First-principles data

[PBEsol] HgZn2S2Se (space group No. 156), Au_{Hg} defect, on 1 of 4 sublattice sites: energy of substitution = 1.02 eV
[SCAN+rVV10] Y3Sc4N7 (space group R-3m), Ti substituting for Y (site 1 of 2), 1 in 9 (remark: doubtful: it includes the strain energy of another functional's geometry): energy of substitution = 0.18 eV
[MACE-MPA-0 (machine-learned potential)] Pd3Se8 (space group No. 148), Ni_{Pd} defect, on 1 of 9 sublattice sites: energy of substitution = 0.25 eV
[MACE-MPA-0 (machine-learned potential)] RhCoAl2 (space group No. 225), Fe_{Co} defect, on 1 of 8 sublattice sites: energy of substitution = 0.41 eV
[PBEsol] MoCoGa (space group F-43m), V substituting for Mo, 1 in 8 (remark: doubtful): energy of substitution = -0.22 eV
[PBEsol] D022 NbAl3 (space group No. 139), W_{Al} defect (site 2 of 2), on 1 of 27 sublattice sites: energy of substitution = 2.57 eV
[PET-OMat-S (machine-learned potential)] Pt3AgCu8 (space group No. 47), Fe_{Pt} defect (next to 12 Cu), on 1 of 12 sublattice sites: energy of substitution = 1.30 eV
[LDA] TlCl (space group No. 225), Pb_{Tl} defect, on 1 of 16 sublattice sites: energy of substitution = 1.13 eV
[PET-MAD-S 1.6 (machine-learned potential)] TaVW4Mo2 (space group No. 115), Zr_{Ta} defect, on 1 of 4 sublattice sites: energy of substitution = 0.55 eV
[SevenNet-l3i5 (machine-learned potential)] Ga4AlAsSb4 (space group No. 160), Pb_{Al} defect, on 1 of 4 sublattice sites: energy of substitution = 0.75 eV
[PBEsol] NiAs-type TiSe, Ag_{Ti} defect, on 1 of 18 sublattice sites: energy of substitution = 2.87 eV
[r2SCAN+SOC] Ga5Al3N6As2 (space group No. 156), Ge_{As} defect (next to 4 Ga), on 1 of 6 sublattice sites (remark: doubtful): energy of substitution = 0.34 eV
[LDA] Mg3CdO4 (space group No. 65), Ga_{Cd} defect, on 1 of 4 sublattice sites: energy of substitution = -0.07 eV
[r2SCAN] anticotunnite Mg2Si, Pb_{Mg} defect (12-fold site), on 1 of 16 sublattice sites: energy of substitution = 1.42 eV
[BEEF-vdW] InGa2 (space group No. 227), Pb_{In} defect, on 1 of 8 sublattice sites: energy of substitution = -0.03 eV
[r2SCAN] tetragonal YC2, Ba_{Y} defect, on 1 of 8 sublattice sites: energy of substitution = 2.30 eV